First-principles data

Compound & Symmetry & Theory & Result \\
\hline
Sc2S & P63/mmc & r2SCAN & Wulff-averaged surface energy 1.083 J/m²; proportion of the equilibrium particle surface occupied by the dominant facet type 43 %; Wulff shape flatness 1; particle elongation (Gibbs–Wulff construction) 1.15; Wadell sphericity of the Wulff polyhedron 0.94; energy of formation of a 5 nm nanocrystal -1.166 eV atom⁻¹ \\
ScZr2Bi & I-4 & r2SCAN & Wulff-averaged surface energy 1.13 J/m²; proportion of the equilibrium particle surface occupied by the dominant facet type 41 %; Wulff shape flatness 1; particle elongation (Gibbs–Wulff construction) 1.08; Wadell sphericity of the Wulff polyhedron 0.94; energy of formation of a 5 nm nanocrystal -0.168 eV atom⁻¹ \\
Fe3 Ga2 Mn3 & #115 & r2SCAN & Wulff-averaged surface energy 1.735 J/m²; Wulff shape flatness 1.01; particle elongation (Gibbs–Wulff construction) 1; Wadell sphericity of the Wulff polyhedron 0.94; energy of formation of a 5 nm nanocrystal 0.079 eV atom⁻¹ \\
N6 Ti4 Zr1 & #12 & r2SCAN & Wulff-averaged surface energy 1.221 J/m²; proportion of the equilibrium particle surface occupied by the dominant facet type 61 %; Wulff shape flatness 1.2; particle elongation (Gibbs–Wulff construction) 1.02; Wadell sphericity of the Wulff polyhedron 0.81; energy of formation of a 5 nm nanocrystal -1.626 eV atom⁻¹ \\
H2 Y3 & #164 & r2SCAN+rVV10 & Wulff-averaged surface energy 1.08 J/m²; Wulff shape flatness 1; particle elongation (Gibbs–Wulff construction) 1.01; Wadell sphericity of the Wulff polyhedron 0.94; energy of formation of a 5 nm nanocrystal -0.234 eV atom⁻¹ \\
MAX-phase V₂GaN & - & PBEsol & Wulff-averaged surface energy 2.046 J/m²; proportion of the equilibrium particle surface occupied by the dominant facet type 50 %; Wulff shape flatness 1; particle elongation (Gibbs–Wulff construction) 1.4; Wadell sphericity of the Wulff polyhedron 0.93; energy of formation of a 5 nm nanocrystal -0.711 eV atom⁻¹ \\
As2 Ga3 Li1 Se2 & #115 & r2SCAN+rVV10 & Wulff-averaged surface energy 0.71 J/m²; Wulff shape flatness 1.53; particle elongation (Gibbs–Wulff construction) 1; Wadell sphericity of the Wulff polyhedron 0.904; energy of formation of a 5 nm nanocrystal -0.595 eV atom⁻¹ \\
As2 Hg1 & #12 & r2SCAN+D4 & Wulff-averaged surface energy 0.39 J/m²; proportion of the equilibrium particle surface occupied by the dominant facet type 51 %; Wulff shape flatness 2.03; particle elongation (Gibbs–Wulff construction) 1.26; Wadell sphericity of the Wulff polyhedron 0.77; energy of formation of a 5 nm nanocrystal 0.099 eV atom⁻¹ \\